Calculated properties

DFT-HSE06 run on GaAlIn3P2As3 [Pm], -2.4% [001] uniaxial strain finished: distance from aluminum to the furthest atom in its first coordination sphere = 2.504 Å, average strain perpendicular to the loading direction = 0.577 %
DFT-r2SCAN run on W3Si2 [P4/mbm] finished: volume per atom = 14.3 Å³/atom
r2SCAN+rVV10 run on bismuthinite (Bi2S3) [Pnma] finished: theoretical bandgap energy = 1.61 eV [experimental value: band gap 1.27 eV]
rev-vdW-DF2 run on HoSCl [Pmmn], under 2 GPa finished: net magnetization = 1.33 Bohr magnetons per atom
DFT-r2SCAN run on TiYBr6 [Fm-3m] finished: formation enthalpy = -1.75 eV atom⁻¹
DFT-PBEsol run on BaCaRuBO6 [F-43m] (remark: not the ground state; doubtful; without LO-TO splitting) finished: maximum zone-center phonon frequency (no LO-TO splitting) = 705 1/cm
TASK run on Al2PtSc6 [P-62m] finished: density of states within about 0.2 eV of the Fermi energy = 1.055 states/eV per atom
DFT-PBEsol run on NiCo [Pmma], under 20 GPa finished: a-axis lattice constant = 3.884 Å, lattice constant b = 2.377 Å, unit-cell edge length c = 4.185 Å, ρ = 10.11 g/cm3, average nearest-neighbor distance ⟨dNN⟩ = 2.366 Å, shortest Co–X distance (X in the first shell) = 2.365 Å